Computed values

tetragonal WCuCsSe₄ (I-4) | hybrid DFT (HSE06) | computed bandgap energy 2.10 eV
K2TiReO6 (Fm-3m) | DFT-PBE | net magnetization 0.00 μB/atom
Co3Cr2F15 (C2/c) | r2SCAN+U | theoretical density 3.97 g/cc | decomposition energy (negative if stable) 0 meV/atom
trigonal Bi₂LaNa₃ (P-3m1) | DFT (r2SCAN) | net magnetization 0.00 μB/atom
monoclinic ScPbCsO₄ (P2₁/m) | r2SCAN+rVV10 | net magnetization 0.00 μB/atom
rhombohedral HgPbF₄ (R-3m) | DFT (r2SCAN) | net magnetization 0.00 μB/atom
orthorhombic V₂Sr₃H₂O₅ (Immm) | r2SCAN linear response, mean field | Néel temperature in the mean-field approximation (linear response) 578 K
triclinic ReOF₅ (P-1) | r2SCAN+rVV10 | theoretical density 5.32 g/cc | decomposition energy (negative if stable) -47 meV/atom | cohesion energy 4.45 eV per atom
trigonal Mo₂Fe₂Tl₂O₁₃ (P312) | DFT (r2SCAN) | net magnetization 0.00 μB/atom
orthorhombic BeNi₂BaGe (Pnma) | r2SCAN+rVV10 | volume per atom 19.3 Å3/atom
cubic VSc₃H₈ (Pm-3m) | DFT (r2SCAN) | theoretical density 3.29 g/cc | decomposition energy (negative if stable) 12 meV/atom | cohesion energy 3.57 eV per atom | Fermi-level density of states 0.06 per eV per atom
K2RuF6 (P-3m1) | r2SCAN+rVV10 | volume per atom 14.1 Å3/atom
MnFeCrTcO6 (R3) | r2SCAN+U | volume per atom 10.5 Å3/atom
monoclinic Gd₃SbO₃ (C2/m) | DFT (r2SCAN) | E_form -3.03 eV per atom
hexagonal Au₂GdSrSb₂ (P6₃/mmc) | r2SCAN+rVV10 (remark: the magnetic order is undecided) | largest local moment 7.07 μ_B | volume magnetization μ0M 0.00 T | magnitude of the spin polarization at the Fermi level 0.0 % | min(E_non-FM) − EFM 0.0 meV per magnetic atom
monoclinic RuKO₂ (C2/m) | r2SCAN+rVV10 | E_form -1.30 eV per atom
trigonal Mn₂TeO₆ (P-31m) | DFT-PBE | theoretical density 5.63 g/cc | cohesion energy 4.63 eV per atom [measured: Mn2TeO6 (trirutile, P42/mnm): density = 5.69 g/cm³ (powder, 293 K, pycnometry)]
triclinic FeCsO₃ (P-1) | r2SCAN+U | theoretical density 4.65 g/cc | decomposition energy (negative if stable) 52 meV/atom
YScPd2 (Fm-3m), (110) surface | DFT (r2SCAN) | surface energy σ 1.12 J/m2
(POCl3)(Cl2) (Pc), gap: HSE06, wavelength: 589, thickness: 500 | r2SCAN+D4 with independent particles and HSE06's gap, at long wavelengths | zero-frequency IPA refractive index n(0) 1.65 | static birefringence Δn (IPA) 0.147
hexagonal PtKAs (P-6m2) | DFT (r2SCAN) | theoretical density 6.57 g/cc | cohesion energy 3.65 eV per atom | Fermi-level density of states 0.71 per eV per atom
WMnB2 (Amm2), double counting: fixed, kelvin: 600 | PBEsol+DMFT at 600 K with a fixed double counting | DMFT magnetic-ion character of the band-edge states (lesser of the two edge values, 0 if there is no gap or a broad band defines it) 0.0 %
orthorhombic Be₆Fe₆Sc (Immm) | DFT (r2SCAN) | theoretical density 5.03 g/cc | decomposition energy (negative if stable) 280 meV/atom | cohesion energy 4.14 eV per atom | Fermi-level density of states 0.62 per eV per atom
hexagonal Bi₂Pd₂Ni (P-6m2) | DFT (r2SCAN) | theoretical density 11.81 g/cc | cohesion energy 3.58 eV per atom | Fermi-level density of states 0.66 per eV per atom